{"compound": "Mg4Se3Te", "space_group": "Pm-3m, No. 221", "system": "-1% (111) biaxial strain", "method": "PET-OMat-S (machine-learned potential)", "lowest q = 0 optical phonon frequency ν_opt (minus sign if imaginary) [1/cm]": 51.04}
{"compound": "ZnCd3Sb4P4", "space_group": "P1", "method": "r2SCAN+SOC", "E_f [eV per atom]": -0.06}
{"compound": "CuPt-ordered InAlP2", "space_group": "R3m", "system": "-3% biaxial strain in the (0001) plane", "method": "GFN1-xTB (tight binding)", "E_strain [meV per atom]": 18.87, "mean in-plane stress (negative in compression) [GPa]": -4.389}
{"compound": "BaPtZn2Ga", "space_group": "I4mm", "method": "HSEsol", "calculated bandgap [eV]": 0.00}